Simulation summary

AuInSnSe<sub>3</sub> (space group Cmcm, no. 63)
functional: r2SCAN+rVV10
vibrational free energy (50 K): 19 meV/atom
vibrational free energy (100 K): 12 meV/atom
vibrational free energy (200 K): -18 meV/atom
vibrational free energy (298 K): -59 meV/atom
vibrational free energy (600 K): -228 meV/atom
vibrational free energy (1000 K): -514 meV/atom

Na<sub>2</sub>CN<sub>2</sub> (space group C2/m, no. 12)
functional: r²SCAN
vibrational free energy (50 K): 85 meV/atom
vibrational free energy (100 K): 84 meV/atom
vibrational free energy (200 K): 73 meV/atom
vibrational free energy (298 K): 55 meV/atom
vibrational free energy (600 K): -35 meV/atom
vibrational free energy (1000 K): -207 meV/atom

Na<sub>2</sub>UO<sub>2</sub>Se<sub>2</sub> (space group C2/m, no. 12)
functional: r²SCAN
vibrational free energy (50 K): 37 meV/atom
vibrational free energy (100 K): 32 meV/atom
vibrational free energy (200 K): 11 meV/atom
vibrational free energy (298 K): -20 meV/atom
vibrational free energy (600 K): -157 meV/atom
vibrational free energy (1000 K): -397 meV/atom

CrSO4·3H2O (space group Cc)
functional: r2SCAN+U
vibrational free energy (50 K): 177 meV/atom
vibrational free energy (100 K): 175 meV/atom
vibrational free energy (200 K): 168 meV/atom
vibrational free energy (298 K): 156 meV/atom
vibrational free energy (600 K): 95 meV/atom
vibrational free energy (1000 K): -29 meV/atom

ZnIn<sub>2</sub>Te<sub>2</sub>Se<sub>2</sub> (space group C2, no. 5)
functional: r2SCAN+rVV10
vibrational free energy (50 K): 22 meV/atom
vibrational free energy (100 K): 15 meV/atom
vibrational free energy (200 K): -12 meV/atom
vibrational free energy (298 K): -50 meV/atom
vibrational free energy (600 K): -211 meV/atom
vibrational free energy (1000 K): -485 meV/atom

CaMn<sub>2</sub>Bi<sub>2</sub> (space group P2<sub>1</sub>/m, no. 11)
functional: r²SCAN
vibrational free energy (50 K): 19 meV/atom
vibrational free energy (100 K): 12 meV/atom
vibrational free energy (200 K): -17 meV/atom
vibrational free energy (298 K): -57 meV/atom
vibrational free energy (600 K): -225 meV/atom
vibrational free energy (1000 K): -508 meV/atom

TiV<sub>2</sub>Se<sub>4</sub> (space group C2/m, no. 12)
functional: r²SCAN
vibrational free energy (50 K): 32 meV/atom
vibrational free energy (100 K): 28 meV/atom
vibrational free energy (200 K): 11 meV/atom
vibrational free energy (298 K): -18 meV/atom
vibrational free energy (600 K): -148 meV/atom
vibrational free energy (1000 K): -379 meV/atom

Co2FeS4 (space group Fd-3m)
functional: r²SCAN
vibrational free energy (50 K): 49 meV/atom
vibrational free energy (100 K): 48 meV/atom
vibrational free energy (200 K): 38 meV/atom
vibrational free energy (298 K): 19 meV/atom
vibrational free energy (600 K): -80 meV/atom
vibrational free energy (1000 K): -268 meV/atom